First-principles data

BaLa2O4 in Pnma by r²SCAN -> rms displacement at 298 K (O, a) 0.113 Å, rms displacement at 298 K (O, b) 0.095 Å, rms displacement at 298 K (O, c) 0.103 Å
Ti2Ge3Si in C2221 by r²SCAN -> rms displacement at 298 K (Ti, a) 0.060 Å, rms displacement at 298 K (Ti, b) 0.066 Å, rms displacement at 298 K (Ti, c) 0.059 Å, rms displacement at 298 K (Ge, a) 0.074 Å, rms displacement at 298 K (Ge, b) 0.079 Å, rms displacement at 298 K (Ge, c) 0.067 Å
Ca3P4 in Fdd2, #43 by r²SCAN -> rms displacement at 298 K (Ca, a) 0.098 Å, rms displacement at 298 K (Ca, b) 0.096 Å, rms displacement at 298 K (Ca, c) 0.097 Å, rms displacement at 298 K (P, a) 0.095 Å, rms displacement at 298 K (P, b) 0.092 Å, rms displacement at 298 K (P, c) 0.090 Å
Ag2S3Si in P2_1/c, #14 by r²SCAN -> rms displacement at 298 K (Ag, a) 0.177 Å, rms displacement at 298 K (Ag, b) 0.170 Å, rms displacement at 298 K (Ag, c) 0.228 Å, rms displacement at 298 K (Si, a) 0.111 Å, rms displacement at 298 K (Si, b) 0.109 Å, rms displacement at 298 K (Si, c) 0.123 Å